r2SCANh run on triclinic C8H6ClN (P-1) finished: theoretical direct gap E_g,dir = 4.551 eV
PET-OMat-S (machine-learned potential) run on hexagonal neptunium boride NpB2 (P6/mmm) finished: elastic stiffness c44 = 304.8 GPa, Poisson's ratio (Hill) = 0.081, v_L (polycrystal) = 6.207 km s⁻¹, transverse elastic wave velocity in the polycrystal = 4.192 km s⁻¹, Θ_D (elastic) = 615.2 K